binary-encounter-Bethe (BEB) theory on Hartree-Fock orbitals with an ωB97M-V threshold run on gaseous SnCl(NH2)2, name: diamidochlorotin (remark: not checked against measurements) finished: maximum total ionisation cross section by electron impact = 11.9 Å², incident electron energy at maximum ionization cross section = 70 eV
binary-encounter-Bethe (BEB) theory on Hartree-Fock orbitals with an ωB97M-V threshold run on gaseous GeMe3(OtBu), name: (tert-butoxy)trimethylgermane (remark: not checked against measurements) finished: maximum total ionisation cross section by electron impact = 23.8 Å², incident electron energy at maximum ionization cross section = 76 eV
binary-encounter-Bethe (BEB) theory on Hartree-Fock orbitals with an ωB97M-V threshold run on gaseous SiPh, name: phenylsilicon (remark: not checked against measurements) finished: maximum total ionisation cross section by electron impact = 16.4 Å², incident electron energy at maximum ionization cross section = 66 eV
binary-encounter-Bethe (BEB) theory on Hartree-Fock orbitals with an ωB97M-V threshold run on gaseous SiF3(NHMe), name: trifluoro(methylamino)silane (remark: not checked against measurements) finished: maximum total ionisation cross section by electron impact = 9.40 Å², incident electron energy at maximum ionization cross section = 100 eV
binary-encounter-Bethe (BEB) theory on Hartree-Fock orbitals with an ωB97M-V threshold run on gaseous Al(nPr)Cl, name: chloro(propyl)aluminium (remark: not checked against measurements) finished: maximum total ionisation cross section by electron impact = 14.5 Å², incident electron energy at maximum ionization cross section = 68 eV
binary-encounter-Bethe (BEB) theory on Hartree-Fock orbitals with an ωB97M-V threshold run on gaseous GeCl3Br, name: bromotrichlorogermane (remark: not checked against measurements) finished: maximum total ionisation cross section by electron impact = 15.2 Å², incident electron energy at maximum ionization cross section = 68 eV
binary-encounter-Bethe (BEB) theory on Hartree-Fock orbitals with an ωB97M-V threshold run on gaseous Ti(OEt)2, name: diethoxotitanium (remark: not checked against measurements; Hartree-Fock's electronic state may differ from DFT's) finished: maximum total ionisation cross section by electron impact = 17.5 Å², incident electron energy at maximum ionization cross section = 81 eV
binary-encounter-Bethe (BEB) theory on Hartree-Fock orbitals with an ωB97M-V threshold run on gaseous RhCp(SMe2), name: (cyclopentadienyl)(dimethyl sulfide)rhodium (remark: not checked against measurements; Hartree-Fock's electronic state may differ from DFT's; a ground state's spin is unsure) finished: maximum total ionisation cross section by electron impact = 26.7 Å², incident electron energy at maximum ionization cross section = 72 eV
binary-encounter-Bethe (BEB) theory on Hartree-Fock orbitals with an ωB97M-V threshold run on gaseous GeCl2(OH), name: dichloro(hydroxo)germanium (remark: not checked against measurements) finished: maximum total ionisation cross section by electron impact = 10.5 Å², incident electron energy at maximum ionization cross section = 74 eV
binary-encounter-Bethe (BEB) theory on Hartree-Fock orbitals with an ωB97M-V threshold run on gaseous Si(NMe2), name: (dimethylamido)silicon (remark: not checked against measurements) finished: maximum total ionisation cross section by electron impact = 11.6 Å², incident electron energy at maximum ionization cross section = 65 eV
binary-encounter-Bethe (BEB) theory on Hartree-Fock orbitals with an ωB97M-V threshold run on gaseous Ga(SiMe3)Cl2, name: dichloro(trimethylsilyl)gallium (remark: not checked against measurements) finished: maximum total ionisation cross section by electron impact = 20.4 Å², incident electron energy at maximum ionization cross section = 72 eV
binary-encounter-Bethe (BEB) theory on Hartree-Fock orbitals with an ωB97M-V threshold run on gaseous CH2FCH=CH2, name: 3-fluoropropene finished: maximum total ionisation cross section by electron impact = 7.80 Å²
binary-encounter-Bethe (BEB) theory on Hartree-Fock orbitals with an ωB97M-V threshold run on gaseous Ga(hfac), name: (hexafluoroacetylacetonato)gallium (remark: not checked against measurements) finished: maximum total ionisation cross section by electron impact = 17.5 Å², incident electron energy at maximum ionization cross section = 108 eV
binary-encounter-Bethe (BEB) theory on Hartree-Fock orbitals with an ωB97M-V threshold run on gaseous [TaCl5]2, name: tantalum pentachloride dimer (remark: not checked against measurements; Hartree-Fock's electronic state may differ from DFT's) finished: maximum total ionisation cross section by electron impact = 35.7 Å², incident electron energy at maximum ionization cross section = 74 eV
binary-encounter-Bethe (BEB) theory on Hartree-Fock orbitals with an ωB97M-V threshold run on gaseous ZrFCl3, name: trichlorofluorozirconium (remark: not checked against measurements; Hartree-Fock's electronic state may differ from DFT's) finished: maximum total ionisation cross section by electron impact = 12.8 Å², incident electron energy at maximum ionization cross section = 79 eV
binary-encounter-Bethe (BEB) theory on Hartree-Fock orbitals with an ωB97M-V threshold run on gaseous IrCp(PF3), name: (cyclopentadienyl)(trifluorophosphine)iridium (remark: not checked against measurements; Hartree-Fock's electronic state may differ from DFT's; a ground state's spin is unsure) finished: maximum total ionisation cross section by electron impact = 20.8 Å², incident electron energy at maximum ionization cross section = 84 eV
binary-encounter-Bethe (BEB) theory on Hartree-Fock orbitals with an ωB97M-V threshold run on gaseous GeMe3(OH), name: hydroxytrimethylgermane (remark: not checked against measurements) finished: maximum total ionisation cross section by electron impact = 13.6 Å², incident electron energy at maximum ionization cross section = 76 eV
binary-encounter-Bethe (BEB) theory on Hartree-Fock orbitals with an ωB97M-V threshold run on gaseous SiCl(NMe2), name: chloro(dimethylamido)silicon (remark: not checked against measurements) finished: maximum total ionisation cross section by electron impact = 13.8 Å², incident electron energy at maximum ionization cross section = 70 eV
binary-encounter-Bethe (BEB) theory on Hartree-Fock orbitals with an ωB97M-V threshold run on gaseous WOI, name: iodooxotungsten (remark: not checked against measurements; Hartree-Fock's electronic state may differ from DFT's) finished: maximum total ionisation cross section by electron impact = 10.7 Å², incident electron energy at maximum ionization cross section = 66 eV
binary-encounter-Bethe (BEB) theory on Hartree-Fock orbitals with an ωB97M-V threshold run on gaseous MnI, name: manganese monoiodide (remark: not checked against measurements; Hartree-Fock's electronic state may differ from DFT's) finished: maximum total ionisation cross section by electron impact = 9.66 Å², incident electron energy at maximum ionization cross section = 50 eV
binary-encounter-Bethe (BEB) theory on Hartree-Fock orbitals with an ωB97M-V threshold run on gaseous RuCpEt, name: (cyclopentadienyl)(ethyl)ruthenium (remark: not checked against measurements; Hartree-Fock's electronic state may differ from DFT's) finished: maximum total ionisation cross section by electron impact = 22.8 Å², incident electron energy at maximum ionization cross section = 73 eV
binary-encounter-Bethe (BEB) theory on Hartree-Fock orbitals with an ωB97M-V threshold run on gaseous Cu(NH2)(acac), name: (acetylacetonato)(amido)copper (remark: not checked against measurements; its ionization threshold is unsure; Hartree-Fock's electronic state may differ from DFT's) finished: maximum total ionisation cross section by electron impact = 18.6 Å², incident electron energy at maximum ionization cross section = 87 eV
binary-encounter-Bethe (BEB) theory on Hartree-Fock orbitals with an ωB97M-V threshold run on gaseous Ti(NMe2)4, name: tetrakis(dimethylamido)titanium (TDMAT) (remark: not checked against measurements; Hartree-Fock's electronic state may differ from DFT's) finished: maximum total ionisation cross section by electron impact = 35.1 Å², incident electron energy at maximum ionization cross section = 76 eV
binary-encounter-Bethe (BEB) theory on Hartree-Fock orbitals with an ωB97M-V threshold run on gaseous GeMe3I, name: iodotrimethylgermane (remark: not checked against measurements) finished: maximum total ionisation cross section by electron impact = 17.7 Å², incident electron energy at maximum ionization cross section = 63 eV